Calculated properties

Q: What does r2SCAN give for Fe5Ni7 (P4/mmm, No. 123)?
A: The net moment is 1.6 μB per atom.

Q: What does r2SCAN+U give for La7Mo7O30 (R-3, No. 148) (remark: the magnetic order is undecided)?
A: The net moment is 0.1 μB per atom.

Task: estimate the HSE06+D3 result for Cu2CdGeTe2Se2 (C2, No. 5).
Answer: net moment 0.0 μB per atom

Q: What does vdW-DF-cx give for niobium diselenide (P63/mmc, No. 194)?
A: The net moment is 0.0 μB per atom.

Task: estimate the r2SCAN result for Ta4VSi3 (I4/mcm, No. 140).
Answer: net moment 0.0 μB per atom

Q: What does r2SCANh give for RhAsSe (P213, No. 198)?
A: The net moment is 0.0 μB per atom.

Task: estimate the r2SCAN result for HfMoTc (Cmcm, No. 63).
Answer: net moment 0.0 μB per atom

Task: estimate the r2SCAN result for YCuOSe (P4/nmm).
Answer: net moment 0.0 μB per atom